Calculated properties

According to r2SCAN+rVV10 on rescaled r2SCAN geometries, diffusion of interstitial C in TiSi [No. 62] (remark: not checked against measurements; reaching this path from the most stable site may cost more) has a diffusion barrier along [010] without ZPE correction of 1.52 eV and a migration energy E$_{m}$ along [010] including r2SCAN ZPE of 1.50 eV.